Computed values

1. CdZn3Se4 [P21], (30-1) surface: r²SCAN+rVV10 VBM depth below vacuum 5.9 eV
2. tetragonal Sc$_{4}$SiSe$_{3}$ [I4/mmm]: DFT (PBEsol) enthalpy of formation -1.5 eV/atom
3. cubic TaNiAl (110) [F$\bar{4}$3m], spin polarization neglected: DFT (r2SCAN) E$_{vac}$ − E$_{F}$ 4.3 eV
4. Cs2MgTe2 [Ibam]: r²SCAN+rVV10 enthalpy of formation -1.3 eV/atom